DFT results

According to DFT (PBEsol), NbRe2S2Se4 (P3m1) has a density of states within about 0.2 eV of the Fermi energy of 0.879 states/eV per atom.
At the DFT (PBEsol) level, Sn₄Au₃CuEu₂ (C222) (constrained to the Eu₂CuAu₃Ge₄ lattice) shows a density of states within about 0.2 eV of the Fermi energy of 0.963 states/eV per atom, a spin polarization near EF of 68.85 % and a maximum atom-resolved spin moment of 6.498 Bohr magnetons.
At the LDA (VWN) level, Mn₄WTi₅ (P4/mmm) (at 16 gigapascals) shows a density of states within about 0.2 eV of the Fermi energy of 1.026 states/eV per atom.
At the HSE12s level, AlCu₂Eu (R3̄m) shows a density of states within about 0.2 eV of the Fermi energy of 0.374 states/eV per atom, a spin polarization near EF of -9.22 % and a maximum atom-resolved spin moment of 7.014 Bohr magnetons.
According to DFT (PBEsol), Bi₂O₂Te (bismuth oxytelluride) (I4/mmm) (under +3% shear between [100] and [001]) has a density of states within about 0.2 eV of the Fermi energy of 0.057 states/eV per atom, a strain energy per atom of 1.810 meV per atom and a shear stress τ of 0.967 GPa.
According to r2SCAN-L, Sn₄CuLiZrHf (Pmm2) has a density of states within about 0.2 eV of the Fermi energy of 0.479 states/eV per atom.
At the DFT-LDA level, Ta₂TiZrN₄ (Pmm2) shows a density of states within about 0.2 eV of the Fermi energy of 0.362 states/eV per atom.
According to LAK, Pt4NiCu5 (P4/mmm) (+1% biaxial strain in the (001) plane) (remark: doubtful) has a density of states within about 0.2 eV of the Fermi energy of 0.815 states/eV per atom, a spin polarization near EF of -34.14 % and a maximum atom-resolved spin moment of 0.680 Bohr magnetons.
According to optB86b-vdW, SnTaBa₂O₆ (P4/mmm) has a density of states within about 0.2 eV of the Fermi energy of 0.103 states/eV per atom.
According to rev-vdW-DF2, SeTe (C2/m) has a density of states within about 0.2 eV of the Fermi energy of 0.322 states/eV per atom and an average Fermi velocity of 7.737 10⁵ m/s.
According to AM05, Ni₂TaAl (P4/mmm) has a density of states within about 0.2 eV of the Fermi energy of 0.650 states/eV per atom and an average Fermi velocity of 5.025 10⁵ m/s.
According to r2SCAN meta-GGA, In₂Lu₆O (Fm3̄m) (+1% equibiaxial strain in (001)) has a density of states within about 0.2 eV of the Fermi energy of 0.900 states/eV per atom, a strain energy per atom of 1.264 meV per atom and a half-trace of the in-plane stress tensor (compression negative) of 0.999 GPa.
At the DFT (PBEsol) level, TaGe (Fm-3m) shows a density of states within about 0.2 eV of the Fermi energy of 0.619 states/eV per atom, an average Fermi velocity of 5.925 10⁵ m/s, a Voigt–Reuss–Hill shear modulus of 65.60 GPa, an E_Hill of 173.9 GPa, a C11 of 407.1 GPa and a C12 of 46.14 GPa.
At the r2SCAN meta-GGA level, Rh₃TiZr₂ (Immm) (+3% [001] uniaxial strain) shows a density of states within about 0.2 eV of the Fermi energy of 0.396 states/eV per atom, a strain energy per atom of 7.527 meV per atom and a uniaxial stress (tension positive) of 4.896 GPa.
According to DFT-LDA, TiNbNiSi3 (Amm2) has a density of states within about 0.2 eV of the Fermi energy of 0.629 states/eV per atom.
According to r2SCAN meta-GGA, CoRhIrV (Pmmm) (at 4 gigapascals) has a density of states within about 0.2 eV of the Fermi energy of 0.520 states/eV per atom and an average Fermi velocity of 4.520 10⁵ m/s.
According to HSE06 hybrid DFT, L1₂-ordered AgPt₃ (+2.25% [111] uniaxial strain) has a density of states within about 0.2 eV of the Fermi energy of 0.550 states/eV per atom.
According to DFT (PBEsol), ZrSc₂Zn (P4/mmm) has a density of states within about 0.2 eV of the Fermi energy of 1.044 states/eV per atom and an average Fermi velocity of 2.334 10⁵ m/s.
According to MVS, PdAl2Br4Cl2 (I4/mmm) has a density of states within about 0.2 eV of the Fermi energy of 0.303 states/eV per atom.
According to MS-PBEl, TiMo₃WC₅ (Amm2) (constrained to the WMo₃CrC₅ lattice) has a density of states within about 0.2 eV of the Fermi energy of 0.445 states/eV per atom.
At the DFT (PBEsol) level, Gd₃Se₂F₄ (I4/mmm) (constrained to the Gd₃S₂F₄ lattice) shows a density of states within about 0.2 eV of the Fermi energy of 2.367 states/eV per atom, a spin polarization near EF of -98.00 % and a maximum atom-resolved spin moment of 6.752 Bohr magnetons.
At the r2SCAN+SOC level, VLiNaF₆ (P312) shows a density of states within about 0.2 eV of the Fermi energy of 0.851 states/eV per atom, a maximum atom-resolved spin moment of 1.013 Bohr magnetons and a max. abs. orbital moment on a single atom of 0.123 Bohr magnetons.
At the MS0 level, PtTa₂ (I4/mmm) shows a density of states within about 0.2 eV of the Fermi energy of 0.924 states/eV per atom and an average Fermi velocity of 4.189 10⁵ m/s.
At the DFT-LDA level, NiCo₅MoTa (P4/mmm) shows a density of states within about 0.2 eV of the Fermi energy of 0.918 states/eV per atom and a maximum atom-resolved spin moment of 0.000 Bohr magnetons.